First-principles data

We ran r²SCAN+rVV10 on Fr3Ca2I2Br5 (I4/mmm) and found that its quadrupole coupling size (I) is 113 MHz and its highest NQR line (I) is 34.0 MHz.
When BaSrRu<sub>2</sub>Ge<sub>2</sub> (P4mm) is calculated with r²SCAN, the quadrupole coupling size (Sr) is 0.881 MHz, the highest NQR line (Sr) is 0.147 MHz, the field gradient Vzz (Ru) is 7.26 ×10²¹ V/m², the field gradient's asymmetry (Ru) is 0.05, the quadrupole coupling size (Ru) is 80.7 MHz and the highest NQR line (Ru) is 24.2 MHz.
When La<sub>8</sub>Co<sub>2</sub>Ru (C2/m) is calculated with r²SCAN, the quadrupole coupling size (Ru) is 41.8 MHz and the highest NQR line (Ru) is 11.4 MHz.
We ran r²SCAN on LaAlGe<sub>2</sub>O<sub>7</sub> (P2<sub>1</sub>/c) and found that its quadrupole coupling size (Al) is 5.39 MHz and its highest NQR line (Al) is 1.56 MHz.
We ran r²SCAN on BaPd<sub>2</sub>Ge (Pmmn) and found that its quadrupole coupling size (Pd) is 205 MHz, its highest NQR line (Pd) is 61.3 MHz, its field gradient Vzz (Ge) is 5.38 ×10²¹ V/m², its field gradient's asymmetry (Ge) is 0.26, its quadrupole coupling size (Ge) is 25.5 MHz and its highest NQR line (Ge) is 4.23 MHz.
We ran r²SCAN on LiMgAl3H12 (P21/c) and found that its quadrupole coupling size (Mg) is 1.02 MHz and its highest NQR line (Mg) is 0.305 MHz.
We ran r²SCAN+rVV10 on CaMgCdCl<sub>6</sub> (P-31c) and found that its quadrupole coupling size (Cl) is 15.6 MHz and its highest NQR line (Cl) is 7.96 MHz.
We ran r²SCAN on NiInGa2 (Cmcm) and found that its quadrupole coupling size (In) is 297 MHz, its highest NQR line (In) is 45.9 MHz, its field gradient Vzz (Ga) is 2.85 ×10²¹ V/m², its field gradient's asymmetry (Ga) is 0.60, its quadrupole coupling size (Ga) is 11.8 MHz and its highest NQR line (Ga) is 6.23 MHz.
We ran r²SCAN on ZrNb<sub>2</sub>B<sub>4</sub> (Immm) and found that its quadrupole coupling size (Nb) is 34.1 MHz and its highest NQR line (Nb) is 5.69 MHz.
When Mg2Pd2In (Immm) is calculated with r²SCAN, the quadrupole coupling size (Pd) is 140 MHz, the highest NQR line (Pd) is 37.5 MHz, the field gradient Vzz (In) is 22.3 ×10²¹ V/m², the field gradient's asymmetry (In) is 0.69, the quadrupole coupling size (In) is 416 MHz and the highest NQR line (In) is 66.5 MHz.
We ran r²SCAN on LiNiN (Pmc2<sub>1</sub>) and found that its quadrupole coupling size (Ni) is 9.32 MHz, its highest NQR line (Ni) is 4.74 MHz, its field gradient Vzz (N) is -5.23 ×10²¹ V/m², its field gradient's asymmetry (N) is 0.00, its quadrupole coupling size (N) is 2.58 MHz and its highest NQR line (N) is 1.94 MHz.
We ran r²SCAN on Hf<sub>2</sub>VPd (P4/mmm) and found that its quadrupole coupling size (V) is 4.86 MHz, its highest NQR line (V) is 1.04 MHz, its field gradient Vzz (Pd) is -10.1 ×10²¹ V/m², its field gradient's asymmetry (Pd) is 0.08, its quadrupole coupling size (Pd) is 162 MHz and its highest NQR line (Pd) is 48.5 MHz.